Calculations on Zr6NO [P-31c, #163] with r2SCAN yield a density of states within about 0.4 eV of the Fermi level of 0.621 states/eV per atom. With PBEsol, we obtain for a Nb substitutional on Ti (NbTi) (site 5 of 5) in Ti5Ga11 [P4mm, #99] (10% Nb doping) a density of states within about 0.4 eV of the Fermi level of 0.395 states/eV per atom.